Calculated properties

When alpha-CuAlCl4 is calculated with r2SCAN meta-GGA, the electron effective mass m* is 0.42 mₑ.
We ran r2SCAN meta-GGA on Sb2(AsO4)(PO4) in P21/m and found that its electron effective mass m* is 1.26 mₑ.
When barium gallium oxide (BaGa2O4) in Cm, monoclinic is calculated with r2SCAN meta-GGA, the electron effective mass m* is 0.40 mₑ.
We ran r2SCAN+rVV10 on InGaPS in P-3m1, trigonal and found that its electron effective mass m* is 0.15 mₑ.
When AlSiS in R-3m, rhombohedral is calculated with r2SCAN meta-GGA, the electron effective mass m* is 0.58 mₑ.
When cesium thallium vanadium oxide (Cs2Tl2V2O7) in P3m1, trigonal is calculated with r2SCAN meta-GGA, the electron effective mass m* is 5.67 mₑ.
We ran r2SCAN+rVV10 on Na3SnSb3Te7 in R3, rhombohedral and found that its electron effective mass m* is 0.26 mₑ.
We ran r2SCAN meta-GGA on zinc gallium oxide (ZnGa2O4) in I-42d, tetragonal and found that its electron effective mass m* is 0.27 mₑ.
When In4TeSe5 in P1, triclinic is calculated with r2SCAN+rVV10, the electron effective mass m* is 0.16 mₑ.
We ran r2SCAN+rVV10 on defect chalcopyrite MnGa2Se4 and found that its electron effective mass m* is 0.64 mₑ.
We ran r2SCAN meta-GGA on ScSI in Pmmn, orthorhombic and found that its electron effective mass m* is 2.18 mₑ.
We ran DFT (PBE) on sodium bismuth oxide (NaBiO2) in C2/c, monoclinic and found that its electron effective mass m* is 0.46 mₑ.
When Na4Cd2As2O in I4/mmm, tetragonal is calculated with r2SCAN meta-GGA, the electron effective mass m* is 0.11 mₑ.
When sodium zinc scandium oxide (NaZn2ScO4) in R3m, rhombohedral is calculated with r2SCAN meta-GGA, the electron effective mass m* is 0.40 mₑ.
When CuAlSi2As4 in Pc, monoclinic is calculated with r2SCAN meta-GGA, the electron effective mass m* is 0.32 mₑ.
We ran r2SCAN+rVV10 on Ga4Te7Cl2 in P2/m, monoclinic and found that its electron effective mass m* is 0.34 mₑ.
When GaGeTe3 in R-3, rhombohedral is calculated with r2SCAN+rVV10, the electron effective mass m* is 0.41 mₑ.
We ran r2SCAN+rVV10 on Sn2P2S6 in R-3, rhombohedral and found that its electron effective mass m* is 0.97 mₑ.
We ran r2SCAN meta-GGA on lithium magnesium cadmium antimonide (Li2MgCdSb2) in P-4m2, tetragonal and found that its electron effective mass m* is 0.27 mₑ.
We ran r2SCAN meta-GGA on silver copper sulfide (AgCuS) in Cmcm, orthorhombic and found that its electron effective mass m* is 0.60 mₑ.
When LiMgInTeO6 in R3, rhombohedral is calculated with r2SCAN meta-GGA, the electron effective mass m* is 0.40 mₑ.
When LuZnGaO4 in P2/m is calculated with r2SCAN meta-GGA, the electron effective mass m* is 0.34 mₑ.
When BiGeAsO6 in P312 is calculated with r2SCAN meta-GGA, the electron effective mass m* is 0.44 mₑ.
We ran r2SCAN+rVV10 on thallium silver selenide (TlAg3Se2) in C2/m, monoclinic and found that its electron effective mass m* is 0.31 mₑ.